Calculated properties

Compound, Case, Method, Remark, Result
the gas-phase ligand exchange CoCl2 + Si2H6 → CoHCl + SiH3SiH2Cl, -, transition-state theory with Eckart tunneling on ωB97M-V//ωB97X-D3(BJ), not checked against measurements, common logarithm of the high-pressure limiting rate coefficient in cm³ molecule⁻¹ s⁻¹ at 100 °C -22.0; common logarithm of the high-pressure limiting rate coefficient in cm³ molecule⁻¹ s⁻¹ at 200 °C -20.2; common logarithm of the high-pressure limiting rate coefficient in cm³ molecule⁻¹ s⁻¹ at 300 °C -19.0; common logarithm of the high-pressure limiting rate coefficient in cm³ molecule⁻¹ s⁻¹ at 400 °C -18.1
VCl4 + SiH(CH3)3 → VHCl3 + SiCl(CH3)3 (gas-phase ligand exchange), -, transition-state theory with Eckart tunneling on ωB97M-V//ωB97X-D3(BJ), not checked against measurements, common logarithm of the high-pressure limiting rate coefficient in cm³ molecule⁻¹ s⁻¹ at 100 °C -25.1; common logarithm of the high-pressure limiting rate coefficient in cm³ molecule⁻¹ s⁻¹ at 200 °C -22.9; common logarithm of the high-pressure limiting rate coefficient in cm³ molecule⁻¹ s⁻¹ at 300 °C -21.4; common logarithm of the high-pressure limiting rate coefficient in cm³ molecule⁻¹ s⁻¹ at 400 °C -20.3
formation of WF5 and GeH3F from WF6 and GeH3 via gas-phase abstraction, -, transition-state theory with Eckart tunneling on PBE0-D3(BJ)//ωB97X-D3(BJ), not checked against measurements; strong spin-orbit coupling is left out, common logarithm of the high-pressure limiting rate coefficient in cm³ molecule⁻¹ s⁻¹ at 100 °C -11.6; common logarithm of the high-pressure limiting rate coefficient in cm³ molecule⁻¹ s⁻¹ at 200 °C -11.6; common logarithm of the high-pressure limiting rate coefficient in cm³ molecule⁻¹ s⁻¹ at 300 °C -11.6; common logarithm of the high-pressure limiting rate coefficient in cm³ molecule⁻¹ s⁻¹ at 400 °C -11.6
abstraction reaction Cu(iPr-amd) + O -> Cu(CH3CH(CH3)NC(CH2)NCH(CH3)CH3) + OH (gas phase), "iPr-amd: N,N'-diisopropylacetamidinate", transition-state theory with Eckart tunneling on ωB97M-V//ωB97X-D3(BJ), "not checked against measurements; in ωB97M-V at 300 °C it's limited by collisions, so only an upper bound; overstated, as the saddle lies below the reactants; the pair may be trapped as a complex", common logarithm of the high-pressure limiting rate coefficient in cm³ molecule⁻¹ s⁻¹ at 100 °C -9.2; common logarithm of the high-pressure limiting rate coefficient in cm³ molecule⁻¹ s⁻¹ at 200 °C -9.2; common logarithm of the high-pressure limiting rate coefficient in cm³ molecule⁻¹ s⁻¹ at 300 °C -9.1; common logarithm of the high-pressure limiting rate coefficient in cm³ molecule⁻¹ s⁻¹ at 400 °C -9.1
"RhCl3 + SiH3N(CH3)2 → Rh(N(CH3)2)Cl2 + SiH3Cl (ligand exchange, gas phase)", -, transition-state theory with Eckart tunneling on PW6B95-D3(BJ)//ωB97X-D3(BJ), "not checked against measurements; in ωB97M-V at 300 °C it's limited by collisions, so only an upper bound; a ground state's spin is unsure; part of the path wasn't followed, so the barrier may be higher; needs a change of spin, so may be far slower; overstated, as the saddle lies below the reactants", log10(k∞/cm³ molecule⁻¹ s⁻¹) at 100 °C on the singlet surface -9.5; log10(k∞/cm³ molecule⁻¹ s⁻¹) at 200 °C on the singlet surface -9.5; log10(k∞/cm³ molecule⁻¹ s⁻¹) at 300 °C on the singlet surface -9.4; log10(k∞/cm³ molecule⁻¹ s⁻¹) at 400 °C on the singlet surface -9.4
formation of WOF3 and SiCl3F from WOF4 and SiCl3 via gas-phase abstraction, -, transition-state theory with Eckart tunneling on ωB97M-V//ωB97X-D3(BJ), not checked against measurements; strong spin-orbit coupling is left out, common logarithm of the high-pressure limiting rate coefficient in cm³ molecule⁻¹ s⁻¹ at 100 °C -18.3; common logarithm of the high-pressure limiting rate coefficient in cm³ molecule⁻¹ s⁻¹ at 200 °C -17.6; common logarithm of the high-pressure limiting rate coefficient in cm³ molecule⁻¹ s⁻¹ at 300 °C -17.1; common logarithm of the high-pressure limiting rate coefficient in cm³ molecule⁻¹ s⁻¹ at 400 °C -16.7
the gas-phase reaction Hf(MeCp)2(CH3)2 + cyclo[NHSiH2NHSiH2] → Hf(NHSiH2NHSiH2(cyclo[C(CH3)CHCHCHCH]))(MeCp)(CH3)2, second reactant: a molecular model of a silazane ring of two Si; surface modeled: silicon nitride, transition-state theory with Eckart tunneling on PW6B95-D3(BJ)//ωB97X-D3(BJ), not checked against measurements; a structure keeps a stray imaginary mode; a lower saddle may exist, common logarithm of the high-pressure limiting rate coefficient in cm³ molecule⁻¹ s⁻¹ at 100 °C -34.6; common logarithm of the high-pressure limiting rate coefficient in cm³ molecule⁻¹ s⁻¹ at 200 °C -30.8; common logarithm of the high-pressure limiting rate coefficient in cm³ molecule⁻¹ s⁻¹ at 300 °C -28.2; common logarithm of the high-pressure limiting rate coefficient in cm³ molecule⁻¹ s⁻¹ at 400 °C -26.4
vapor-phase SiHCl insertion into a bond of SiH2I2 producing SiH2ISiHClI, -, transition-state theory with Eckart tunneling on PW6B95-D3(BJ)//ωB97X-D3(BJ), "the same calculation in ωB97M-V missed its lab check on rates; overstated, as the saddle lies below the reactants; may be far slower at low pressure", common logarithm of the high-pressure limiting rate coefficient in cm³ molecule⁻¹ s⁻¹ at 100 °C -10.9; common logarithm of the high-pressure limiting rate coefficient in cm³ molecule⁻¹ s⁻¹ at 200 °C -11.7; common logarithm of the high-pressure limiting rate coefficient in cm³ molecule⁻¹ s⁻¹ at 300 °C -12.1; common logarithm of the high-pressure limiting rate coefficient in cm³ molecule⁻¹ s⁻¹ at 400 °C -12.4
the gas-phase silylation VOCl3 + Si2Cl6 → VO(SiCl3)Cl2 + SiCl4, -, transition-state theory with Eckart tunneling on r2SCAN-D4//ωB97X-D3(BJ), not checked against measurements, common logarithm of the high-pressure limiting rate coefficient in cm³ molecule⁻¹ s⁻¹ at 100 °C -48.4; common logarithm of the high-pressure limiting rate coefficient in cm³ molecule⁻¹ s⁻¹ at 200 °C -41.5; common logarithm of the high-pressure limiting rate coefficient in cm³ molecule⁻¹ s⁻¹ at 300 °C -36.9; common logarithm of the high-pressure limiting rate coefficient in cm³ molecule⁻¹ s⁻¹ at 400 °C -33.7
formation of SiF3 and SiCl3F from SiF4 and SiCl3 via gas-phase abstraction, -, transition-state theory with Eckart tunneling on PW6B95-D3(BJ)//ωB97X-D3(BJ), -, common logarithm of the high-pressure limiting rate coefficient in cm³ molecule⁻¹ s⁻¹ at 100 °C -31.3; common logarithm of the high-pressure limiting rate coefficient in cm³ molecule⁻¹ s⁻¹ at 200 °C -27.6; common logarithm of the high-pressure limiting rate coefficient in cm³ molecule⁻¹ s⁻¹ at 300 °C -25.2; common logarithm of the high-pressure limiting rate coefficient in cm³ molecule⁻¹ s⁻¹ at 400 °C -23.4
gas-phase reaction of RhH(CO)3 with Si2H6 giving the oxidative-addition product RhH(SiH3)2(CO)3, -, transition-state theory with Eckart tunneling on PW6B95-D3(BJ)//ωB97X-D3(BJ), the same calculation in ωB97M-V missed its lab check on rates; may be far slower at low pressure, common logarithm of the high-pressure limiting rate coefficient in cm³ molecule⁻¹ s⁻¹ at 100 °C -17.0; common logarithm of the high-pressure limiting rate coefficient in cm³ molecule⁻¹ s⁻¹ at 200 °C -16.4; common logarithm of the high-pressure limiting rate coefficient in cm³ molecule⁻¹ s⁻¹ at 300 °C -16.1; common logarithm of the high-pressure limiting rate coefficient in cm³ molecule⁻¹ s⁻¹ at 400 °C -15.8
the gas-phase protolysis SiH2I2 + CH3SH → SiHI2SCH3 + H2, -, transition-state theory with Eckart tunneling on PW6B95-D3(BJ)//ωB97X-D3(BJ), the same calculation in ωB97M-V missed its lab check on rates, common logarithm of the high-pressure limiting rate coefficient in cm³ molecule⁻¹ s⁻¹ at 100 °C -36.2; common logarithm of the high-pressure limiting rate coefficient in cm³ molecule⁻¹ s⁻¹ at 200 °C -31.8; common logarithm of the high-pressure limiting rate coefficient in cm³ molecule⁻¹ s⁻¹ at 300 °C -28.8; common logarithm of the high-pressure limiting rate coefficient in cm³ molecule⁻¹ s⁻¹ at 400 °C -26.6
protonolysis reaction VOCl3(g) + CH3OH(g) → VO(CH3O)Cl2(g) + HCl(g), -, transition-state theory with Eckart tunneling on PBE0-D3(BJ)//ωB97X-D3(BJ), the same calculation in ωB97M-V missed its lab check on rates, common logarithm of the high-pressure limiting rate coefficient in cm³ molecule⁻¹ s⁻¹ at 100 °C -18.7; common logarithm of the high-pressure limiting rate coefficient in cm³ molecule⁻¹ s⁻¹ at 200 °C -17.7; common logarithm of the high-pressure limiting rate coefficient in cm³ molecule⁻¹ s⁻¹ at 300 °C -17.1; common logarithm of the high-pressure limiting rate coefficient in cm³ molecule⁻¹ s⁻¹ at 400 °C -16.6
formation of Zn(CH2)(CH3) and NH3 from Zn(CH3)2 and NH2 via gas-phase abstraction, -, transition-state theory with Eckart tunneling on CCSD(T)//ωB97X-D3(BJ), "this method's rates of abstraction were about tenfold off measurements; its basis overbinds saddles with such heavy atoms, so the barrier is probably too low", common logarithm of the high-pressure limiting rate coefficient in cm³ molecule⁻¹ s⁻¹ at 100 °C -16.6; common logarithm of the high-pressure limiting rate coefficient in cm³ molecule⁻¹ s⁻¹ at 200 °C -15.8; common logarithm of the high-pressure limiting rate coefficient in cm³ molecule⁻¹ s⁻¹ at 300 °C -15.3; common logarithm of the high-pressure limiting rate coefficient in cm³ molecule⁻¹ s⁻¹ at 400 °C -14.8
protonolysis reaction ReF6 + CH3CH(CH3)OH → Re(CH3CH(CH3)O)F5 + HF in the gas phase, -, transition-state theory with Eckart tunneling on PW6B95-D3(BJ)//ωB97X-D3(BJ), the same calculation in ωB97M-V missed its lab check on rates; strong spin-orbit coupling is left out, common logarithm of the high-pressure limiting rate coefficient in cm³ molecule⁻¹ s⁻¹ at 100 °C -19.9; common logarithm of the high-pressure limiting rate coefficient in cm³ molecule⁻¹ s⁻¹ at 200 °C -19.0; common logarithm of the high-pressure limiting rate coefficient in cm³ molecule⁻¹ s⁻¹ at 300 °C -18.4; common logarithm of the high-pressure limiting rate coefficient in cm³ molecule⁻¹ s⁻¹ at 400 °C -17.9
gas-phase protolysis Ti(N(CH3)2)2Cl2 + HCl → Ti(N(CH3)2)Cl3 + HN(CH3)2, -, transition-state theory with Eckart tunneling on PW6B95-D3(BJ)//ωB97X-D3(BJ), "the same calculation in ωB97M-V missed its lab check on rates; overstated, as the saddle lies below the reactants", common logarithm of the high-pressure limiting rate coefficient in cm³ molecule⁻¹ s⁻¹ at 100 °C -12.7; common logarithm of the high-pressure limiting rate coefficient in cm³ molecule⁻¹ s⁻¹ at 200 °C -12.8; common logarithm of the high-pressure limiting rate coefficient in cm³ molecule⁻¹ s⁻¹ at 300 °C -12.9; common logarithm of the high-pressure limiting rate coefficient in cm³ molecule⁻¹ s⁻¹ at 400 °C -13.0